Fe3AgCs2F12 [P-1] / r²SCAN+U / conduction-band effective mass along c 3.5 m_0 / electron effective mass at 18° from the normal to the ac plane 28 m_0
NpFr2O4 [I4/mmm] / r²SCAN / electron effective mass in the ab plane 1.6 m_0
TiHfCa2N4 [P2/m] / r²SCAN / conduction-band effective mass along b 0.29 m_0 / electron mass 2° off the [101] direction 0.31 m_0 / electron effective mass along [10−1] 0.52 m_0
Pb3Zn3TeO14P2 [P321] / r²SCAN / electron effective mass in the ab plane 0.52 m_0 / conduction-band effective mass along c 0.53 m_0
Sr2GeBr6 [P21/c] / r²SCAN+rVV10 / conduction-band effective mass along b 0.66 m_0 / electron effective mass at 15° from the c axis 1.7 m_0 / effective electron mass at 15° to the a* axis 4.8 m_0
BaY2F8 [P4/mmm] / r²SCAN / electron effective mass in the ab plane 0.80 m_0 / conduction-band effective mass along c 0.84 m_0
Rh2CuO6 [Pmn21] / r²SCAN / conduction-band effective mass along c 2.1 m_0 / conduction-band effective mass along b 2.1 m_0 / electron effective mass along a 2.1 m_0
HgLiRbBr4 [P21/m] / r²SCAN+rVV10 / conduction-band effective mass along b 0.42 m_0 / electron effective mass along [101] 0.61 m_0 / electron mass 19° off the [10−1] direction 0.89 m_0
GeSbCl [P2/m] / r²SCAN+rVV10 / conduction-band effective mass along b 0.18 m_0 / electron m* at 7° relative to the a axis 0.24 m_0 / electron m* at 7° relative to the a–b plane normal 1.4 m_0
Cs2Hg3I8·H2O [Cm] / r²SCAN+rVV10 / electron mass 13° off the [101] direction 0.25 m_0 / electron mass 11° off the [10−1] direction 0.35 m_0 / conduction-band effective mass along b 0.55 m_0
Mn6BaO12 [C2/m] / r²SCAN+U / conduction-band effective mass along b 4.3 m_0 / electron effective mass along a 9.7 m_0 / conduction-band effective mass normal to the (001) plane 39 m_0
FeKCl3 [Pnma] / r²SCAN+U / conduction-band effective mass along b 16 m_0